crystal, space group, functional, result
(20-1) NbSbTe surface, C2/m, r2SCAN+rVV10, E_vac − EF 4.82 eV
PbAl2O(BO3)2, R32, DFT-HSE06, calculated band-gap energy 5.89 eV
Ti3AlO, Cmcm, DFT-r2SCAN, E_form -1.39 eV per atom
ZnMnSe2, R3m, DFT-r2SCAN, net spin moment 0.00 μ_B/atom